When PdNiGe (P4/nmm) (+1.5% [110] uniaxial strain) is calculated with hybrid DFT (HSE06) (remark: without LO-TO splitting), the highest-frequency Γ mode without LO–TO splitting is 300 cm-1. When D022 VNi3 (I4/mmm) (+2.25% shear strain between [100] and [001]) is calculated with DFT-PBEsol (remark: without LO-TO splitting), the highest-frequency Γ mode without LO–TO splitting is 280 cm-1. We ran PET-OMAD-S (machine-learned potential) on CdHgSTe (Cm) (+1.2% shear strain between [010] and [001]) (remark: without LO-TO splitting) and found that its highest-frequency Γ mode without LO–TO splitting is 273 cm-1. When Zn4TeSe3 (Pm-3m) is calculated with PET-OMat-S (machine-learned potential) (remark: without LO-TO splitting), the highest-frequency Γ mode without LO–TO splitting is 151 cm-1. When MgSnO3 (Pnma) is calculated with DFT (r2SCAN) (remark: without LO-TO splitting), the highest-frequency Γ mode without LO–TO splitting is 720 cm-1. When SrAlO3 (Pm-3m) (applied [110]–[001] shear of +1.5%) is calculated with hybrid DFT (HSE06) (remark: without LO-TO splitting), the highest-frequency Γ mode without LO–TO splitting is 629 cm-1. We ran SevenNet-0 (machine-learned potential) on CdSiF6 (R-3) (remark: without LO-TO splitting) and found that its highest-frequency Γ mode without LO–TO splitting is 672 cm-1. When YAuSe2 (C2/m) is calculated with PET-OMAD-S (machine-learned potential) (remark: without LO-TO splitting), the highest-frequency Γ mode without LO–TO splitting is 256 cm-1.